Within PBEsol on r²SCAN+rVV10 geometries, a free-standing (001) film of 2 cation layers cut from polar orthorhombic (Pca21) ZrO2 (polar axis c, 1×2 cell, with 1 × (O²⁻ added on the positive face and O²⁻ taken off on the negative face) per 53 Å² cell, faces named by its polarization as cut) (remark: not checked against measurements; the film left that phase as it relaxed, and what it became depends on the search) is found to have a surface excess energy per unit area relative to the parent crystal, averaged over both sides of 1.070 J/m², an energy difference E − Em (m: bulk monoclinic P21/c phase) of 943.9 meV per cation and a difference in vacuum energy level, positively poled face minus negatively poled face of 0.00 eV.